Calculated properties

ScInAl2S6 (R3)
functional: PBEsol
computed maximum gap around the Fermi energy: 1.897 eV
computed ε(lowest unoccupied) − ε(highest occupied): 1.897 eV